compound & space group & case & method & remark & result \\
\hline
Se4SnZn2 & I-4, tetragonal & nitrogen substituting for selenium (NSe) & r2SCAN+rVV10 with HSE06 band edges & further charges may be stable & unpaired electrons (charge 0) 1; unpaired electrons (charge -1) 0.00 \\
Y4Si2O7S3 & I41/amd & S vacancy, site 4a at 0 0.75 0.12 & r2SCAN with HSE06 band edges & further charges may be stable & transition level above valence band (+2/+1) 2.80 eV; transition level below conduction band (+2/+1) 0.74 eV; transition level above valence band (+1/0) 3.28 eV; transition level below conduction band (+1/0) 0.25 eV \\
(111)-oriented AlHfIrNi surface & F-43m, cubic & Ni termination above Al & r2SCAN meta-GGA & - & work function 4.28 eV \\
wurtzite BeO & P63mc, hexagonal & fluorine-fluorine pair (FO–FO) & r2SCAN meta-GGA & F_O–F_O(-3) may not be converged; F_O–F_O(-4) may not be converged; the host may rearrange around F_O–F_O(-4) & transition level above valence band (-3/-4) 8.02 eV \\
rocksalt HRb & - & dysprosium substituting for rubidium (DyRb) & r2SCAN+rVV10 with HSE06 band edges & further charges may be stable; 4f levels left out & transition level above valence band (+2/+1) 2.67 eV; transition level below conduction band (+2/+1) 1.23 eV; transition level above valence band (+1/0) 3.60 eV; transition level below conduction band (+1/0) 0.30 eV \\
(10-2)-oriented AgF5Sn surface & C2/c, monoclinic & F termination above AgSnF3, from the bulk band edges & r2SCAN meta-GGA & - & ionization energy 6.72 eV \\
(011)-oriented AlCCl4CuO surface & P-1, triclinic & O (out of OCl) termination above C, Cl (out of OCl) and Cu & r2SCAN+rVV10 & - & surface energy 0.11 J/m2 \\
(010)-oriented O5PSnV surface & P-1, triclinic & half a layer of O termination above V, from the bulk band edges & HSE06 hybrid DFT & - & ionization energy 5.87 eV \\
(11-23)-oriented Ca2O16Zr7 surface & R-3, rhombohedral & 5 O termination above 3 O & r2SCAN meta-GGA & - & calculated gap at face 4.29 eV \\
(001)-oriented Cl2Cu2O6Se2Sr surface & P21, monoclinic & Cu termination above SeO2Cl & r2SCAN meta-GGA & - & tensile surface stress averaged over directions -0.4 N/m \\
GeI2 & P63mc, hexagonal & - & r2SCAN+rVV10 & - & exfoliation energy 13.5 meV/Å²; exfoliation energy 69 meV/atom; layer ionisation energy 6.01 eV \\
AlGaSe6Zn3 & R3, rhombohedral & gallium-on-zinc antisite defect (GaZn), at the allowed chemical potentials that minimize its formation energy & r2SCAN with HSE06 band edges & - & formation energy with Fermi level at valence band top (charge +1) -1.16 eV; formation energy with Fermi level at valence band top (charge -1) 3.60 eV \\
Mg4Se6Sn & Cc, monoclinic & nitrogen substituting for selenium (NSe), Wyckoff 4a (0.34, 0.22, 0.54), at the chemical potential limit that most favors the defect & r2SCAN+rVV10 with HSE06 band edges & - & formation energy with Fermi level at valence band top (charge +1) 2.14 eV; formation energy with Fermi level at valence band top (charge 0) 2.88 eV; formation energy with Fermi level at valence band top (charge -1) 3.76 eV \\
AgScP2Se6 & P-31c & N on Se's site, in the growth that favours it most & r2SCAN+rVV10 with HSE06 band edges & - & formation energy with Fermi level at valence band top (charge 0) 2.38 eV; formation energy with Fermi level at valence band top (charge -1) 2.52 eV \\
N6Ta5 & P63/mcm, hexagonal & isolated Rh impurity & r2SCAN meta-GGA & it replaces Ta & heat of solution at saturation 1.44 eV; change of volume 1.9 Å³ per solute atom; solute moment 1.2 μB \\
cubic diamond (C) & - & magnesium-nitrogen pair (MgC–NC) & HSE06 hybrid DFT & shallow levels aren't counted & highest stable charge 1 e; lowest stable charge -1 e \\